Compound, Space group, Method, net Bader charge of oxygen [e]
LiTlO2, I41/amd, r2SCAN, -1.23
lithium molybdenum technetium oxide (Li9MoTc7O32), Cm, r2SCAN, -0.91
lithium technetium oxide (Li5Tc3O13), P63, r2SCAN, -0.95